GGA-PBEsol run on Zr3Sn, (001)-cut slab, about 10 Å thick, with aluminum in place of the outermost tin finished: vacuum work function = 4.0 eV
r²SCAN run on YPtSi in Pnma, Y_i^× defect, supercell of 24 atoms finished: D(E) averaged from about 0.4 eV below to about 0.4 eV above EF = 0.373 states/eV per atom
r2SCAN-L run on Y4IrAg3 in P4/mmm finished: computed energy gap = 0.0 eV
HSE run on Sc2NiIn in P4/mmm, (110)-oriented surface, film 4.5 angstroms in thickness finished: vacuum work function = 3.5 eV
LDA run on Sn3Ge3STe5 in P1 finished: computed energy gap between occupied and unoccupied states = 0.180 eV
SOGGA run on Fe9Pt2Ni in P4/mmm finished: D(E) averaged from about 0.4 eV below to about 0.4 eV above EF = 1.162 states/eV per atom, spin polarization near EF = -34.03 %, maximum local spin moment = 2.659 Bohr magnetons
HSE run on ScZrN2 in P4/mmm, (110)-oriented surface, film 9.0 angstroms in thickness finished: D(E) averaged from about 0.2 eV below to about 0.2 eV above EF = 0.142 states/eV per atom
GGA-PBEsol run on KPbF2Br in Cmcm, (100) surface, 11.9 Å film finished: conduction band minimum below the vacuum level = 2.3 eV
MACE-MPA-0 (machine-learned potential) run on ScCo2ZnGe2 in P-3m1, Ga substituting for Zn, 1 in 6 finished: energy of substitution = -0.2 eV
GGA-PBEsol run on Nb2PtPd9 in P4/mmm, Pt_Nb^× defect, supercell of 24 atoms finished: D(E) averaged from about 0.4 eV below to about 0.4 eV above EF = 0.759 states/eV per atom
HSE run on ordered Mg0.5Zn0.5S in Pnma, (001)-oriented surface, film 13.7 angstroms in thickness finished: surface energy = 0.5 J m⁻²
N12 run on Pt2Pd6AsP in Cm finished: formation enthalpy = -0.4 eV/atom